Formula  Space group  System  Theory  Remark  Result
orthorhombic Cu<sub>3</sub>MgO<sub>4</sub>  Cmmm  -  PBEsol  doubtful: the cell's symmetry or starting geometry may have kept it from a lower structure  E<sub>form</sub> -1.02 eV/atom
CdAt2  P-3m1  sheet, 3 layers  TPSS  -  IP 5.77 eV
orthorhombic ordered GeS<sub>0.5</sub>Te<sub>0.5</sub>  Pmc2<sub>1</sub>  point defect Ga<sub>Ge</sub> (next to 1 S), substituted fraction x = 1/16  rVV10  -  substitutional energy 0.08 eV
tetragonal Cu<sub>2</sub>NpGe<sub>2</sub> (100) surface  I4/mmm  film thickness 4.0 Å  r²SCAN  -  net magnetic moment μ 0.81 μB per atom
monoclinic VNa<sub>3</sub>Br<sub>6</sub> (100) surface  C2  film thickness 10.1 Å  r2SCAN+D3(BJ)  doubtful: the cells may differ in a second way, such as a distortion that only some of them made, so their differences needn't come from the stated change  EA 5.88 eV
AmCl3  P63/m  (0001) surface, 6.2 Å film  r²SCAN  -  IP 6.35 eV
orthorhombic Ru<sub>2</sub>SrGe<sub>2</sub>  Fddd  -  PBEsol  -  cell volume per atom 20.0 Å³/atom
SrTiPt2Al  I-4m2  neutral Sr vacancy, 25-atom cell  N12-SX  -  electronic DOS in a window of about ±0.4 eV centered on the Fermi energy 0.629 states/eV per atom
monoclinic ordered In<sub>0.875</sub>Ga<sub>0.125</sub>As<sub>0.75</sub>Sb<sub>0.25</sub>  Pm  point defect V<sub>Sb</sub> (q = 0) (next to 4 In), 32-atom host supercell, chemical potentials taken from the elemental phases  SOGGA  doubtful: it includes the strain energy of another functional's geometry  defect formation energy 2.17 eV
trigonal ordered Na<sub>0.5</sub>Li<sub>0.5</sub>BeP  P-3m1  point defect Na<sub>Li</sub> (q = 0), supercell size: 54 atoms  r²SCAN  -  mean outward relaxation of the nearest neighbours around the defect 0.061 Å; max. displacement of host atoms 0.084 Å
tetragonal La<sub>2</sub>Mg<sub>5</sub>Ca (100) surface  I4/mmm  film thickness 12.4 Å  HSE12  -  electronic DOS in a window of about ±0.2 eV centered on the Fermi energy 0.607 states/eV per atom
orthorhombic Zn<sub>3</sub>BeTe<sub>2</sub>S<sub>2</sub>  Cmm2  -  r²SCAN  -  v<sub>L</sub> (polycrystal) 4.745 km s⁻¹; transverse sound velocity v<sub>t</sub> of the polycrystalline aggregate 2.638 km s⁻¹; θ<sub>D</sub> from the mean sound velocity 311.1 K